Calculated properties

With LDA, we obtain for AsGePZn (space group R3m) a density of states within about 0.2 eV of the Fermi level of 0.092 states/eV per atom. With r²SCAN, we obtain for Al2NP (space group P3m1) (-1% biaxial strain in the (0001) plane) a volume of 14.8 Å³ per atom. With GGA-PBEsol, we obtain for LaO3Sb (space group R3m) a hole mass (harmonic mean over directions) of 1.306 m_e, a shear modulus (Hill average) of 14.07 GPa, a Young's modulus (Hill average) of 38.65 GPa, a highest zone-centre vibration of the computed cell of 687.1 cm⁻¹, a Poisson's ratio (Hill average) of 0.373 and a longitudinal speed of sound in a polycrystal of 3.724 km/s. With revTPSS, we obtain for rock-salt CCr (+0.8% biaxial strain in the (110) plane) a magnetic moment of 0.84 μB per atom. Calculations on ordered Mg0.25Cd0.5Zn0.25Se (space group P-42m) with GGA-PBEsol (remark: doubtful) yield a mean electronic relative permittivity of 6.790, a mean lattice thermal conductivity at 300 K of 6.135 W/(m K), a lattice thermal conductivity across the c axis at 300 K of 6.421 W/(m K), a lattice thermal conductivity along the c axis at 300 K of 5.564 W/(m K), a mean lattice thermal conductivity at 300 K with a single isotope of each element of 6.278 W/(m K) and a long-wavelength refractive index (mean over directions) of 2.606. With r²SCAN, we obtain for SrRh3Zn2 (space group P6/mmm) a lattice constant a of 5.501 Å, a lattice constant c of 3.979 Å, a density of 8.394 g/cm³ and a mean distance to the nearest neighbour of 2.651 Å. Calculations on CuO6Pb4Zn (space group C2/m) with r²SCAN yield a magnetic moment of 0.08 μB per atom. Calculations on Au2MgMnN2Ni4 (space group I4/mmm) (-2% biaxial strain in the (100) plane) with r²SCAN+rVV10 (remark: not the ground state) yield a magnetic moment of 0.38 μB per atom. With r²SCAN, we obtain for HfNb5Pd2 (space group Immm) a density of states within about 0.4 eV of the Fermi level of 0.981 states/eV per atom and a highest zone-centre vibration of the computed cell of 223.6 cm⁻¹. With LDA, we obtain for RuSiY (space group P4/nmm) a lowest optical phonon at the zone centre (negative if imaginary) of 130.7 cm⁻¹. Calculations on SSbSe (space group Cm) with B3LYP+SOC (remark: doubtful: it includes the strain energy of another functional's geometry) yield an energy of mixing from SbSe2 and SbS2 in the C2/m structure of 6.830 meV/atom. With HSE, we obtain for Al4As2SeSn (space group I-42m) a density of 3.805 g/cm³, a mean distance to the nearest neighbour of 2.507 Å, a lattice constant a of 5.819 Å, a lattice constant c of 11.74 Å and a mean distance from Al to its 4 nearest neighbours of 2.528 Å.